Simulation summary

Within rVV10, C7H6FN3O4S2 [P1] (+2.4% biaxial strain parallel to (001), zero out-of-plane strain) (remark: doubtful) is found to have an orientationally averaged effective hole mass (harmonic average) of 4.926 m0.